According to PBE0, CuTi₈Sn₇F₄₈ (space group I4/mmm) (remark: the magnetic order is undecided) has a largest atomic moment of 0.85 μB and a magnetisation of 0.01 T.

In the lab, Ag0.5Al2.5S4 (alloy, spinel, Fd-3m) shows a density of 3.26 g/cm³ (X-ray density). According to r2SCAN, AgAl₅S₈ (space group F4̄3m) has a density of 3.20 g/cm³, an energy above competing phases of 27 meV/atom and a cohesive energy of 4.30 eV/atom.

At the r²SCAN+rVV10 level, a (2 1 1)-oriented Nb₂C surface (space group Pnma) shows a surface energy of 3.2 J/m².

At the r²SCAN+rVV10 level, α-BaZr(PO₄)₂ (space group C2/m) shows a volume of 15 Å³ per atom.

At the r²SCAN+rVV10 level, NbIn31Sb32 (space group P-43m) shows a volume of 35 Å³ per atom.

According to r²SCAN+rVV10, AgIn₂SbTe₂ (space group Cm) (elements: metals) has an energy of the cheapest swap of two unlike atoms of 0.06 eV.

According to HSE06+D3, B4 MgSe has a volume of 25 Å³ per atom.

According to r2SCAN, the (-111) surface of Mg8Cd15SiS24 (space group P1) has a surface energy of 0.4 J/m².

At the r²SCAN+U level, K3MnO3 (space group P21/c) shows a formation energy of -1.7 eV per atom.

According to r2SCAN, Mg3CdO4 (space group Pmn21) has a shear modulus of 41 GPa and a Young's modulus of 112 GPa.

According to r²SCAN+rVV10, a (1 0 1)-oriented Ba₃Sn₂ surface (space group P4₃2₁2) has a surface energy of 0.7 J/m².

According to r2SCAN, HgBeS₂ (space group I4̄2d) has a magnetic moment of 0.0 μB per atom.